Simulation summary

## AlV$_3$ in P4/mmm, (100)-plane biaxial strain: -0.8%
r2SCAN meta-GGA results
c: 5.801 angstrom
mass density: 5.477 g/cm³
mean nearest-neighbor separation: 2.573 angstrom
shortest bond length from Al to its first coordination sphere: 2.685 angstrom
longest Al bond length in the first coordination shell: 3.089 angstrom
ε$_⊥$ (normal to the (100) plane): 0.707 %